Relaxed structures from a DFT study of C on Si's site near the interface of nitrided SiO2 on the polar faces of 4H-SiC

They can include metastable forms and reference structures, such as a clean host or a free molecule. Learned potentials proposed many of the starting structures, and made any amorphous part.

A periodic cell (C84H3N13O62Si121), relaxed in HSE06:
283
Lattice="11.0972 0 0 -0.4268 11.089 0 -0.4669 -0.38 26.8402" pbc="T T T"
C 7.991 0.699 0.57
C 2.036 2.061 0.735
C 3.291 7.291 0.713
C 0.206 7.942 0.702
C 10.133 2.938 0.828
C 6.339 6.515 0.774
C 1.217 5.059 0.894
N 8.376 8.785 0.92
N 5.409 9.565 0.901
N 10.547 10.968 0.928
N 5.011 1.376 0.959
N 7.099 3.606 1.006
N 4.198 4.284 1.005
N 9.25 5.821 1.042
N 2.454 10.248 0.971
Si 9.733 1.132 1.335
Si 5.029 7.853 1.314
Si 10.048 9.286 1.323
Si 7.106 10.006 1.286
Si 1.581 0.323 1.384
Si 6.686 1.901 1.382
Si 3.764 2.589 1.393
Si 8.048 7.074 1.432
Si 1.994 8.549 1.356
Si 4.143 10.757 1.394
Si 0.77 3.331 1.451
Si 8.779 4.134 1.465
Si 5.846 4.776 1.466
Si 2.949 5.516 1.453
Si -0.159 6.248 1.496
C 9.686 1.131 3.237
C 4.995 7.772 3.224
C 10.128 9.237 3.232
C 7.131 10.029 3.212
C 1.581 0.378 3.271
C 6.714 1.854 3.272
C 3.716 2.591 3.285
C 0.75 3.333 3.316
C 8.835 4.085 3.329
C 5.859 4.827 3.33
C 2.885 5.564 3.32
C -0.117 6.287 3.346
C 7.98 7.055 3.304
C 1.994 8.495 3.25
C 4.144 10.732 3.276
Si 6.278 0.139 3.903
Si 3.291 0.869 3.911
Si 0.302 1.604 3.903
Si 8.411 2.349 3.915
Si 5.428 3.087 3.924
Si 2.457 3.828 3.936
Si 10.553 4.558 3.947
Si 7.56 5.327 3.946
Si 4.586 6.062 3.928
Si 1.594 6.787 3.931
Si 9.692 7.538 3.929
Si 6.701 8.297 3.882
Si 3.711 9.005 3.886
Si 0.724 9.736 3.89
Si 8.841 10.485 3.868
C 6.275 0.136 5.803
C 3.293 0.873 5.801
C 0.302 1.606 5.791
C 8.418 2.346 5.807
C 5.432 3.09 5.813
C 2.451 3.833 5.818
C 10.556 4.565 5.826
C 7.561 5.323 5.824
C 4.583 6.062 5.811
C 1.591 6.793 5.819
C 9.691 7.538 5.815
C 6.697 8.281 5.787
C 3.712 9.004 5.791
C 0.729 9.734 5.784
C 8.839 10.478 5.773
Si 1.584 0.369 6.395
Si 9.698 1.104 6.413
Si 6.71 1.857 6.433
Si 3.725 2.597 6.434
Si 0.743 3.328 6.43
Si 8.838 4.081 6.422
Si 5.854 4.822 6.437
Si 2.879 5.564 6.429
Si -0.124 6.303 6.426
Si 7.981 7.05 6.434
Si 4.996 7.784 6.429
Si 2.01 8.518 6.44
Si 10.122 9.261 6.43
Si 7.13 9.998 6.42
Si 4.138 10.728 6.43
C 1.587 0.362 8.258
C 9.706 1.096 8.295
C 6.714 1.86 8.319
C 3.725 2.597 8.319
C 0.747 3.323 8.317
C 8.831 4.088 8.291
C 5.848 4.82 8.323
C 2.881 5.566 8.303
C -0.128 6.306 8.299
C 7.985 7.047 8.325
C 4.993 7.779 8.317
C 2.006 8.523 8.342
C 10.128 9.268 8.329
C 7.126 9.995 8.31
C 4.13 10.728 8.33
Si 8 0.626 8.942
Si 5.004 1.366 8.949
Si 2.031 2.036 8.922
Si 10.096 2.835 8.877
Si 7.134 3.593 8.944
Si 1.17 5.089 8.896
Si 9.272 5.804 8.941
Si 8.417 8.779 8.946
Si -0.076 -0.098 8.964
Si 4.14 4.326 8.957
Si 6.272 6.549 8.951
Si 3.287 7.287 8.962
Si 0.294 8.018 8.963
Si 5.415 9.498 8.95
Si 2.405 10.261 8.979
C 10.085 2.835 10.721
C 8.032 0.627 10.834
C 5.012 1.37 10.835
C 2.002 1.866 10.812
C 7.142 3.6 10.834
C 1.176 5.076 10.75
C 9.275 5.801 10.839
C 6.273 6.55 10.843
C 8.432 8.808 10.834
C 5.383 9.498 10.845
C 0.096 -0.044 10.899
C 4.123 4.315 10.859
C 3.267 7.303 10.864
C 0.278 8.003 10.866
C 2.28 10.371 10.918
Si 0.742 3.28 11.138
C 1.598 0.384 11.44
Si 9.773 1.139 11.445
Si 6.723 1.872 11.44
Si 8.87 4.064 11.443
Si 8.001 7.06 11.434
Si 3.683 2.559 11.46
Si 5.859 4.816 11.481
Si 2.838 5.55 11.492
Si -0.114 6.258 11.494
Si 4.98 7.76 11.494
Si 1.959 8.542 11.487
Si 10.161 9.309 11.477
Si 7.112 10.009 11.452
Si 4.096 10.753 11.456
C 0.742 3.34 12.854
C 1.601 0.414 13.248
C 9.735 1.171 13.335
C 6.691 1.886 13.304
C 8.002 7.064 13.294
C 7.105 10.012 13.333
C 4.138 10.713 13.331
C 3.695 2.616 13.352
C 8.909 4.049 13.358
C 5.909 4.833 13.394
C 2.826 5.505 13.428
C -0.125 6.247 13.445
C 4.968 7.724 13.412
C 1.969 8.486 13.36
C 10.109 9.317 13.373
Si 0.382 1.82 13.821
Si 6.248 0.164 13.931
Si 3.321 0.887 13.925
Si 8.412 2.357 13.922
Si 2.219 3.731 13.872
Si -0.365 4.371 13.895
Si 7.672 5.336 13.919
Si 9.682 7.588 13.945
Si 3.684 8.989 13.914
Si 8.797 10.557 13.938
Si 5.422 3.127 13.98
Si 6.7 8.267 13.963
Si 0.723 9.763 13.994
Si 4.553 5.963 14.054
Si 1.569 6.741 14.077
C 0.76 3.257 15.16
H 6.715 8.263 15.442
O 7.973 5.472 15.528
O 3.491 8.962 15.535
O 3.588 0.961 15.564
O 8.372 2.191 15.559
O 8.519 10.743 15.568
N 6.266 0.416 15.671
N 5.341 3.098 15.74
O 4.55 5.676 15.693
N 9.51 7.804 15.654
N 0.737 9.48 15.758
N 1.636 6.835 15.851
Si 7.888 0.758 16.179
H 0.748 3.21 16.248
Si 4.998 1.456 16.255
Si 2.123 8.486 16.26
Si 8.999 6.348 16.421
Si 5.012 4.494 16.728
O 10.374 5.478 16.686
Si -0.61 8.821 16.659
Si 0.616 6.3 17.166
O 6.135 5.176 17.693
O 8.225 6.788 17.739
O 0.037 7.732 17.691
O 7.881 0.869 17.757
O 3.934 3.939 17.847
O 2.558 8.511 17.793
O 9.802 9.742 17.798
O 4.831 1.495 17.87
Si 6.883 6.349 18.511
O 1.156 5.699 18.596
Si 3.982 2.584 18.747
O 5.961 7.668 18.698
O 0.266 0.693 18.846
O 2.487 2.028 18.982
Si 10.013 10.494 19.208
Si 7.611 0.373 19.259
Si 2.45 8.894 19.341
O 6.014 10.336 19.309
O 2.065 10.462 19.403
Si 1.704 0.776 19.589
Si 5.522 8.837 19.732
O 8.986 -0.274 19.754
O 7.45 5.805 19.916
Si 0.68 6.404 20.019
O 3.931 8.779 19.959
O 7.419 1.715 20.131
O 10.143 6.215 20.117
O 1.415 7.869 20.067
O 4.631 2.755 20.209
O -0.382 9.846 20.558
Si 8.809 5.507 20.742
O 8.927 3.879 20.845
O 6.19 8.467 21.146
O 1.397 0.9 21.187
Si 7.918 2.699 21.326
O 1.193 5.701 21.391
Si 5.131 2.601 21.735
Si 0.2 10.7 21.834
O 6.546 3.38 21.876
O 5.452 1.072 22.18
O 8.567 6.102 22.216
O 7.609 10.414 22.156
O 8.637 1.833 22.494
Si 6.609 9.205 22.502
O 3.996 3.116 22.746
O 10.517 0.055 22.784
O 1.257 9.937 22.799
Si 8.96 0.329 23.004
Si 1.297 5.787 22.997
O 5.339 9.817 23.282
O 7.348 8.145 23.421
O 1.848 4.37 23.506
Si 7.737 6.595 23.488
O 2.341 6.921 23.468
Si 5.292 0.239 23.557
O 6.405 5.7 23.693
O -0.086 6.107 23.759
O 3.731 0.218 23.881
Si 3.19 3.663 24.023
Si 2.035 10.367 24.161
O 8.606 0.014 24.569
O 4.586 7.318 24.692
O 6.138 0.873 24.806
O 4.197 4.684 24.771
Si 5.293 5.865 24.842
O 8.649 6.538 24.801
Si 2.992 7.529 24.804
O 2.558 9.06 24.928
O 1.518 0.146 25.135
O 2.644 2.551 25.065
Si 10.13 6.048 25.113
O -0.046 2.171 25.239
O 8.281 2.36 25.376
Si 7.603 0.864 25.531
O 9.975 4.472 25.497
Si 1.433 1.664 25.695
Si 9.739 2.912 25.851
O 2.548 6.724 26.148
O -0.297 7.137 26.15
O 6.1 5.87 26.234
H 0.788 4.686 26.645

A periodic cell (C84H3N13O62Si121, charge -1, net moment 1 μB), relaxed in HSE06:
283
Lattice="11.0972 0 0 -0.4268 11.089 0 -0.4669 -0.38 26.8402" pbc="T T T"
C 7.989 0.706 0.554
C 2.029 2.067 0.729
C 3.287 7.297 0.702
C 0.203 7.95 0.69
C 10.129 2.945 0.817
C 6.334 6.525 0.766
N 5.006 1.383 0.941
C 1.214 5.066 0.88
N 8.371 8.791 0.905
N 5.404 9.571 0.886
N 10.543 10.975 0.913
N 7.094 3.615 0.989
N 4.193 4.292 0.992
N 9.245 5.83 1.026
N 2.449 10.254 0.957
Si 9.728 1.138 1.325
Si 5.024 7.86 1.307
Si 1.991 8.555 1.345
Si 10.043 9.292 1.312
Si 7.102 10.012 1.274
Si 1.576 0.329 1.375
Si 6.681 1.909 1.367
Si 3.76 2.596 1.383
Si 0.765 3.34 1.442
Si 2.945 5.523 1.444
Si 8.043 7.082 1.424
Si 4.139 10.763 1.382
Si 8.773 4.143 1.453
Si 5.841 4.785 1.456
Si -0.163 6.256 1.484
C 9.679 1.139 3.221
C 4.99 7.78 3.214
C 1.99 8.501 3.235
C 10.122 9.243 3.217
C 7.126 10.035 3.196
C 1.576 0.385 3.256
C 6.709 1.862 3.252
C 3.713 2.599 3.269
C 0.745 3.342 3.301
C 8.828 4.095 3.313
C 5.854 4.836 3.317
C 2.881 5.571 3.306
C -0.123 6.294 3.329
C 7.974 7.063 3.292
C 4.141 10.739 3.26
Si 6.275 0.147 3.891
Si 3.287 0.877 3.897
Si 0.296 1.612 3.888
Si 8.404 2.359 3.902
Si 5.426 3.096 3.912
Si 2.453 3.836 3.925
Si 10.545 4.568 3.934
Si 7.554 5.336 3.939
Si 4.581 6.07 3.922
Si 1.588 6.792 3.92
Si 9.686 7.543 3.918
Si 6.696 8.305 3.877
Si 3.706 9.012 3.877
Si 0.719 9.742 3.877
Si 8.835 10.492 3.857
C 6.274 0.145 5.785
C 3.291 0.881 5.778
C 0.294 1.615 5.767
C 8.407 2.357 5.787
C 5.432 3.1 5.794
C 2.446 3.841 5.801
C 10.545 4.576 5.806
C 7.553 5.332 5.814
C 4.577 6.071 5.803
C 1.584 6.796 5.802
C 9.683 7.541 5.797
C 6.69 8.29 5.778
C 3.707 9.011 5.776
C 0.722 9.738 5.761
C 8.832 10.485 5.756
Si 1.578 0.376 6.371
Si 9.687 1.116 6.393
Si 6.704 1.865 6.428
Si 3.727 2.605 6.415
Si 0.732 3.339 6.408
Si 8.83 4.09 6.415
Si 5.847 4.83 6.435
Si 2.872 5.571 6.427
Si -0.131 6.309 6.419
Si 7.974 7.059 6.431
Si 4.989 7.794 6.429
Si 2.002 8.52 6.423
Si 10.115 9.262 6.411
Si 7.124 10.006 6.418
Si 4.138 10.739 6.415
C 1.581 0.369 8.221
C 9.689 1.111 8.262
C 6.704 1.867 8.313
C 3.732 2.609 8.286
C 0.733 3.34 8.279
C 8.823 4.096 8.28
C 5.839 4.829 8.319
C 2.873 5.572 8.3
C -0.135 6.313 8.29
C 7.976 7.057 8.318
C 4.984 7.791 8.315
C 1.998 8.521 8.31
C 10.117 9.265 8.295
C 7.12 10.004 8.307
C 4.134 10.74 8.303
Si -0.103 -0.097 8.907
Si 7.994 0.636 8.942
Si 2.029 2.067 8.861
Si 10.093 2.842 8.865
Si 7.127 3.599 8.943
Si 1.159 5.091 8.896
Si 9.263 5.813 8.937
Si 8.414 8.789 8.948
Si 2.414 10.255 8.932
Si 4.992 1.373 8.951
Si 4.13 4.328 8.96
Si 6.263 6.559 8.953
Si 3.276 7.298 8.966
Si 0.289 8.03 8.955
Si 5.405 9.512 8.959
C 1.992 1.867 10.726
C 10.083 2.842 10.707
C 0.096 -0.037 10.812
C 8.035 0.638 10.832
C 4.998 1.376 10.844
C 7.134 3.605 10.829
C 1.164 5.066 10.75
C 9.266 5.81 10.829
C 6.261 6.561 10.843
C 8.435 8.823 10.838
C 2.266 10.386 10.845
C 4.105 4.306 10.863
C 3.249 7.321 10.867
C 0.274 8.013 10.855
C 5.365 9.519 10.858
C 1.586 0.389 11.044
Si 0.74 3.258 11.155
Si 9.795 1.145 11.446
Si 6.717 1.875 11.447
Si 8.866 4.069 11.437
Si 7.996 7.071 11.437
Si 3.652 2.539 11.497
Si 5.844 4.818 11.478
Si 2.825 5.556 11.493
Si -0.12 6.267 11.487
Si 4.965 7.775 11.501
Si 1.939 8.576 11.509
Si 10.182 9.332 11.492
Si 7.109 10.023 11.461
Si 4.057 10.773 11.496
C 0.748 3.29 12.875
C 9.751 1.177 13.331
C 6.69 1.89 13.312
C 8.905 4.056 13.344
C 7.999 7.068 13.298
C 7.109 10.022 13.344
C 3.673 2.599 13.41
C 5.896 4.835 13.382
C 2.818 5.515 13.419
C -0.133 6.254 13.424
C 4.96 7.734 13.416
C 1.945 8.514 13.396
C 10.13 9.325 13.402
C 4.104 10.731 13.393
Si 8.428 2.356 13.91
Si 2.203 3.744 13.893
Si -0.361 4.379 13.878
Si 7.659 5.333 13.907
Si 3.663 8.992 13.946
Si 8.824 10.564 13.936
Si 6.247 0.17 13.952
C 1.559 0.442 13.958
Si 0.4 1.816 13.968
Si 5.416 3.127 13.986
Si 4.544 5.97 14.043
Si 9.685 7.593 13.952
Si 6.696 8.275 13.962
Si 3.276 0.886 14.134
Si 1.554 6.737 14.077
Si 0.721 9.805 14.165
C 0.718 3.383 15.186
H 6.714 8.264 15.442
O 7.931 5.446 15.526
O 8.433 2.196 15.553
O 3.478 8.887 15.572
O 8.592 10.734 15.578
N 6.359 0.423 15.696
O 3.742 1.002 15.727
O 4.55 5.679 15.686
N 9.508 7.745 15.675
N 5.438 3.13 15.752
N 1.617 6.732 15.867
N 0.735 9.331 15.892
Si 7.978 0.759 16.177
Si 5.154 1.5 16.321
H 0.702 3.403 16.274
Si 2.128 8.366 16.306
Si 8.978 6.293 16.419
Si 5.021 4.503 16.72
O 10.327 5.4 16.717
Si -0.616 8.709 16.736
Si 0.593 6.195 17.176
O 6.106 5.185 17.727
O 8.221 6.751 17.746
O 7.972 0.875 17.762
O 3.925 3.924 17.819
O 0.004 7.602 17.766
O 2.612 8.31 17.832
O 5.039 1.574 17.948
O 9.764 9.629 17.867
Si 6.877 6.35 18.521
O 1.145 5.597 18.615
Si 4.03 2.586 18.738
O 5.973 7.683 18.694
O 0.292 0.625 18.812
O 2.57 1.92 18.904
Si 7.641 0.387 19.249
Si 10.017 10.455 19.22
Si 2.479 8.802 19.341
O 6.048 10.342 19.299
O 2.061 10.361 19.328
Si 1.749 0.698 19.518
Si 5.545 8.849 19.728
O 9.014 -0.234 19.791
O 7.435 5.817 19.938
Si 0.679 6.348 20.013
O 3.958 8.779 19.988
O 7.405 1.721 20.13
O 10.14 6.198 20.134
O 1.445 7.798 20.099
O 4.581 2.82 20.235
O -0.376 9.816 20.577
Si 8.799 5.506 20.747
O 8.914 3.878 20.848
O 1.466 0.851 21.124
O 6.233 8.477 21.136
Si 7.904 2.7 21.324
O 1.178 5.64 21.397
Si 5.113 2.621 21.738
Si 0.227 10.702 21.814
O 6.536 3.383 21.882
O 5.427 1.083 22.164
O 8.564 6.097 22.226
O 7.652 10.402 22.174
O 8.622 1.838 22.497
Si 6.631 9.208 22.497
O 10.554 0.119 22.754
O 3.992 3.127 22.771
O 1.262 9.941 22.804
Si 8.992 0.344 23
Si 1.284 5.775 22.994
O 5.349 9.827 23.252
O 7.336 8.14 23.435
Si 5.297 0.244 23.54
O 1.834 4.371 23.546
Si 7.729 6.591 23.492
O 2.329 6.917 23.454
O 6.397 5.695 23.69
O -0.098 6.115 23.75
O 3.742 0.212 23.895
Si 3.185 3.669 24.045
Si 2.038 10.369 24.163
O 8.646 0.031 24.569
O 4.576 7.321 24.669
O 6.16 0.871 24.779
O 4.191 4.691 24.79
Si 5.286 5.872 24.838
O 8.638 6.534 24.807
Si 2.982 7.525 24.79
O 2.549 9.055 24.925
O 1.518 0.149 25.134
O 2.648 2.546 25.077
Si 10.124 6.053 25.108
O -0.046 2.175 25.231
O 8.28 2.372 25.364
Si 7.617 0.869 25.518
O 9.979 4.476 25.486
Si 1.43 1.665 25.696
Si 9.739 2.918 25.844
O 2.546 6.721 26.136
O -0.3 7.146 26.137
O 6.098 5.894 26.224
H 0.788 4.694 26.631

A periodic cell (C84H3N13O62Si121, charge -1, net moment 1 μB), relaxed in HSE06:
283
Lattice="11.0972 0 0 -0.4268 11.089 0 -0.4669 -0.38 26.8402" pbc="T T T"
C 7.988 0.705 0.552
C 2.029 2.066 0.726
C 3.286 7.296 0.7
C 0.202 7.949 0.688
C 10.128 2.944 0.815
C 6.333 6.524 0.764
N 5.005 1.382 0.939
C 1.213 5.065 0.878
N 8.37 8.79 0.903
N 5.404 9.57 0.884
N 10.542 10.974 0.911
N 7.093 3.614 0.987
N 4.193 4.291 0.99
N 9.245 5.829 1.024
N 2.449 10.254 0.955
Si 9.727 1.137 1.323
Si 5.024 7.859 1.305
Si 1.99 8.554 1.343
Si 10.042 9.291 1.31
Si 7.101 10.011 1.273
Si 1.576 0.328 1.373
Si 6.68 1.908 1.365
Si 3.76 2.595 1.381
Si 0.764 3.339 1.44
Si 2.944 5.522 1.442
Si 8.043 7.082 1.422
Si 4.138 10.762 1.38
Si 8.773 4.142 1.451
Si 5.84 4.784 1.454
Si -0.163 6.255 1.482
C 9.678 1.138 3.219
C 4.99 7.779 3.212
C 1.99 8.5 3.233
C 10.121 9.242 3.215
C 7.126 10.035 3.194
C 1.576 0.384 3.254
C 6.708 1.861 3.25
C 3.712 2.598 3.267
C 0.744 3.341 3.3
C 8.827 4.094 3.311
C 5.853 4.835 3.315
C 2.88 5.571 3.304
C -0.123 6.293 3.327
C 7.974 7.062 3.291
C 4.141 10.738 3.258
Si 6.274 0.146 3.89
Si 3.287 0.876 3.896
Si 0.295 1.611 3.887
Si 8.403 2.358 3.9
Si 5.425 3.095 3.91
Si 2.452 3.836 3.923
Si 10.544 4.567 3.933
Si 7.553 5.335 3.937
Si 4.58 6.069 3.921
Si 1.587 6.791 3.918
Si 9.685 7.542 3.916
Si 6.695 8.304 3.875
Si 3.706 9.012 3.875
Si 0.718 9.741 3.875
Si 8.834 10.491 3.855
C 6.274 0.144 5.784
C 3.29 0.881 5.777
C 0.294 1.614 5.765
C 8.406 2.357 5.786
C 5.431 3.1 5.793
C 2.446 3.841 5.8
C 10.544 4.575 5.804
C 7.552 5.332 5.812
C 4.576 6.07 5.802
C 1.583 6.795 5.8
C 9.683 7.54 5.795
C 6.69 8.289 5.777
C 3.706 9.011 5.775
C 0.721 9.737 5.76
C 8.831 10.484 5.755
Si 1.578 0.375 6.37
Si 9.687 1.116 6.392
Si 6.703 1.864 6.426
Si 3.726 2.605 6.413
Si 0.732 3.339 6.407
Si 8.829 4.089 6.413
Si 5.846 4.83 6.434
Si 2.871 5.57 6.426
Si -0.132 6.309 6.418
Si 7.974 7.058 6.429
Si 4.988 7.793 6.428
Si 2.001 8.519 6.422
Si 10.114 9.262 6.41
Si 7.123 10.005 6.416
Si 4.137 10.738 6.414
C 1.58 0.369 8.221
C 9.688 1.111 8.261
C 6.703 1.867 8.312
C 3.731 2.608 8.285
C 0.732 3.339 8.278
C 8.823 4.095 8.28
C 5.838 4.829 8.318
C 2.872 5.572 8.3
C -0.136 6.313 8.29
C 7.975 7.056 8.317
C 4.984 7.79 8.314
C 1.997 8.52 8.309
C 10.116 9.264 8.294
C 7.119 10.003 8.306
C 4.134 10.739 8.302
Si -0.104 -0.097 8.906
Si 7.993 0.636 8.941
Si 2.028 2.067 8.86
Si 10.092 2.842 8.865
Si 7.126 3.599 8.942
Si 1.158 5.091 8.895
Si 9.263 5.812 8.937
Si 8.413 8.789 8.947
Si 2.414 10.254 8.931
Si 4.991 1.373 8.951
Si 4.13 4.327 8.959
Si 6.263 6.558 8.952
Si 3.275 7.297 8.965
Si 0.288 8.03 8.954
Si 5.404 9.511 8.958
C 1.992 1.867 10.725
C 10.082 2.842 10.707
C 1.163 5.066 10.75
C 0.095 -0.038 10.811
C 8.034 0.638 10.831
C 4.998 1.376 10.844
C 7.133 3.605 10.828
C 9.265 5.809 10.829
C 6.261 6.561 10.842
C 8.435 8.823 10.837
C 2.266 10.386 10.845
C 4.104 4.306 10.863
C 3.248 7.321 10.867
C 0.273 8.013 10.855
C 5.364 9.518 10.857
C 1.585 0.389 11.045
Si 0.739 3.258 11.154
Si 9.794 1.145 11.445
Si 6.716 1.875 11.447
Si 8.865 4.069 11.436
Si 7.995 7.071 11.437
Si 3.651 2.539 11.496
Si 5.843 4.818 11.477
Si 2.824 5.556 11.493
Si -0.121 6.267 11.487
Si 4.964 7.775 11.5
Si 1.938 8.576 11.508
Si 10.181 9.332 11.491
Si 7.108 10.023 11.46
Si 4.056 10.772 11.495
C 0.747 3.291 12.874
C 9.75 1.177 13.33
C 6.69 1.89 13.312
C 8.904 4.056 13.344
C 7.998 7.068 13.298
C 7.108 10.023 13.342
C 3.672 2.599 13.41
C 5.896 4.835 13.382
C 2.817 5.515 13.418
C -0.133 6.254 13.423
C 4.959 7.734 13.416
C 1.944 8.514 13.395
C 10.129 9.325 13.401
C 4.104 10.731 13.393
Si 8.427 2.356 13.909
Si 2.203 3.744 13.892
Si -0.362 4.38 13.878
Si 7.659 5.333 13.907
Si 3.662 8.993 13.945
Si 8.823 10.564 13.935
Si 6.247 0.17 13.952
C 1.559 0.442 13.957
Si 0.399 1.816 13.967
Si 5.415 3.127 13.986
Si 4.543 5.97 14.043
Si 9.684 7.593 13.951
Si 6.695 8.275 13.962
Si 3.275 0.886 14.134
Si 1.553 6.737 14.076
Si 0.719 9.805 14.164
C 0.717 3.383 15.185
H 6.713 8.267 15.442
O 7.931 5.446 15.526
O 8.432 2.195 15.553
O 3.476 8.889 15.571
O 8.591 10.734 15.577
N 6.358 0.423 15.696
O 3.741 1.002 15.727
O 4.549 5.679 15.686
N 9.507 7.744 15.673
N 5.437 3.13 15.752
N 1.617 6.734 15.867
N 0.732 9.332 15.891
Si 7.977 0.759 16.176
Si 5.154 1.5 16.321
H 0.702 3.404 16.273
Si 2.126 8.369 16.305
Si 8.978 6.292 16.418
Si 5.02 4.503 16.72
O 10.328 5.4 16.715
Si -0.618 8.709 16.735
Si 0.593 6.196 17.175
O 6.106 5.185 17.726
O 8.223 6.749 17.746
O 7.971 0.874 17.761
O 3.926 3.924 17.82
O 0.003 7.603 17.765
O 2.609 8.319 17.832
O 5.038 1.573 17.948
O 9.76 9.628 17.866
Si 6.879 6.349 18.52
O 1.146 5.599 18.613
Si 4.032 2.587 18.739
O 5.978 7.683 18.693
O 0.299 0.62 18.807
O 2.572 1.922 18.912
Si 10.02 10.454 19.217
Si 7.644 0.388 19.251
Si 2.482 8.804 19.344
O 6.053 10.341 19.304
O 2.069 10.364 19.342
Si 1.751 0.698 19.522
Si 5.549 8.847 19.729
O 9.021 -0.228 19.792
O 7.436 5.815 19.936
Si 0.68 6.349 20.012
O 3.962 8.774 19.986
O 7.409 1.724 20.129
O 10.14 6.2 20.133
O 1.447 7.798 20.099
O 4.588 2.823 20.235
O -0.374 9.813 20.573
Si 8.8 5.509 20.747
O 8.917 3.881 20.851
O 1.457 0.853 21.126
O 6.234 8.471 21.137
Si 7.908 2.701 21.326
O 1.179 5.64 21.395
Si 5.117 2.62 21.738
Si 0.225 10.698 21.812
O 6.541 3.38 21.887
O 5.429 1.081 22.161
O 8.564 6.104 22.223
O 7.644 10.407 22.171
O 8.631 1.837 22.494
Si 6.628 9.208 22.497
O 10.55 0.104 22.756
O 3.995 3.124 22.77
O 1.264 9.939 22.8
Si 8.99 0.341 22.998
Si 1.285 5.774 22.992
O 5.345 9.824 23.251
O 7.339 8.145 23.437
Si 5.296 0.243 23.537
O 1.837 4.37 23.541
Si 7.73 6.595 23.491
O 2.328 6.917 23.452
O 6.397 5.699 23.687
O -0.097 6.112 23.749
O 3.74 0.213 23.891
Si 3.187 3.668 24.043
Si 2.038 10.369 24.16
O 8.643 0.029 24.567
O 4.576 7.322 24.668
O 6.158 0.87 24.777
O 4.192 4.691 24.787
Si 5.287 5.873 24.835
O 8.639 6.534 24.805
Si 2.981 7.525 24.788
O 2.55 9.056 24.923
O 1.517 0.148 25.13
O 2.648 2.546 25.075
Si 10.125 6.051 25.106
O -0.047 2.174 25.229
O 8.28 2.37 25.362
Si 7.615 0.868 25.516
O 9.978 4.474 25.485
Si 1.429 1.664 25.693
Si 9.738 2.917 25.841
O 2.546 6.72 26.134
O -0.299 7.145 26.135
O 6.099 5.894 26.222
H 0.787 4.693 26.629
